Formula, System, Theory, Remark, Isotropic ⁶⁹Ga hyperfine coupling a [MHz], Axial ⁶⁹Ga hyperfine coupling b (A∥ = a + 2b) [MHz]
wurtzite GaN, "Mn_Ga–Ca_Ga, charge -1, spin 2, about Cs symmetry, nucleus: Ga with 4 N at 1.91 to 1.97 Å, 3.22 Å from the atom with the most spin, mean of 2 alike", r2SCAN on HSE06 geometries, the isotropic part lacks core polarization; in a test radical the isotropic part was over 25% off the all-electron value, 30.4, 1.75